Simulation summary

C14 TmOs2 was studied in r2SCAN meta-GGA, where its colour CIELAB (L*) equals 83, its colour CIELAB (a*) equals 0.00, its colour CIELAB (b*) equals 5 and its colour CIELAB (C*) equals 5.
Within r2SCAN meta-GGA, VMnRh2 (#123) is found to have a colour CIELAB (L*) of 83, a colour CIELAB (a*) of -1, a colour CIELAB (b*) of -3 and a colour CIELAB (C*) of 3.
Within r2SCAN meta-GGA, Sc3CSeF (#11) is found to have a colour CIELAB (L*) of 61, a colour CIELAB (a*) of -6, a colour CIELAB (b*) of -2 and a colour CIELAB (C*) of 6.
Ag2Au5Ga (#55) was studied in r2SCAN meta-GGA, where its colour CIELAB (L*) equals 89, its colour CIELAB (a*) equals 0.00, its colour CIELAB (b*) equals 11 and its colour CIELAB (C*) equals 11.
Within r2SCAN meta-GGA, BaRu3Ge6 (Cmcm) is found to have a colour CIELAB (L*) of 72, a colour CIELAB (a*) of 0.00, a colour CIELAB (b*) of -3 and a colour CIELAB (C*) of 3.
Within r2SCAN meta-GGA, LaRuGa2 (#62) is found to have a colour CIELAB (L*) of 77, a colour CIELAB (a*) of 1, a colour CIELAB (b*) of 0.00 and a colour CIELAB (C*) of 1.
Within r2SCAN meta-GGA, LaIn5Al (#123) is found to have a colour CIELAB (L*) of 86, a colour CIELAB (a*) of 1, a colour CIELAB (b*) of 4 and a colour CIELAB (C*) of 4.
Within r²SCAN+rVV10, AgBi2GeTe4 (#10) is found to have a colour CIELAB (L*) of 89, a colour CIELAB (a*) of -1, a colour CIELAB (b*) of -3 and a colour CIELAB (C*) of 3.
ordered Ba0.5Ca0.5MgSi (#164) was studied in r2SCAN meta-GGA, where its colour CIELAB (L*) equals 73, its colour CIELAB (a*) equals 3, its colour CIELAB (b*) equals -1 and its colour CIELAB (C*) equals 3.
ErNi2Al3 (#191) was studied in r2SCAN meta-GGA, where its colour CIELAB (L*) equals 75, its colour CIELAB (a*) equals -6, its colour CIELAB (b*) equals 7 and its colour CIELAB (C*) equals 9.
Nb2MnSi3 (P63/mmc) was studied in r2SCAN meta-GGA, where its colour CIELAB (L*) equals 77, its colour CIELAB (a*) equals 2, its colour CIELAB (b*) equals -5 and its colour CIELAB (C*) equals 5.
Ta2W (Cmcm) was studied in r2SCAN meta-GGA, where its colour CIELAB (L*) equals 77, its colour CIELAB (a*) equals 1, its colour CIELAB (b*) equals 3 and its colour CIELAB (C*) equals 3.